| compound | symmetry | system | functional | remark | result |
|---|---|---|---|---|---|
| Pt2In3 | P-3m1 | Ir substituting for In (6-fold site), 1 in 18 | DFT-LDA | doubtful: it includes the strain energy of another functional's geometry | substitution energy 2.4 eV |
| SrPuO4 | R-3m | S substituting for O (4-fold site), 1 in 16 | DFT (PBEsol) | - | substitution energy 4.5 eV |
| WMo₄S₄Se₆ | - | atomically thin sheet | HISS | - | theoretical widest gap near the Fermi level 1.978 eV; theoretical gap between filled and empty levels 1.978 eV |
| NbWCo₆ | P-6m2 | neutral C at an interstitial site (Cᵢ), relative to the pure elements, supercell of 24 atoms | r2SCAN meta-GGA | doubtful: it includes the strain energy of another functional's geometry | defect formation energy 0.6 eV |